First-principles data

With MS2, we obtain for AgAl5Te8 [F-43m] an average volume per atom of 28 Å3/atom.
Calculations on hexagonal AlBP2 [P-6m2] with DFT-r2SCAN (remark: doubtful: it includes the strain energy of another functional's geometry) yield an E_f of 0.4 eV atom⁻¹.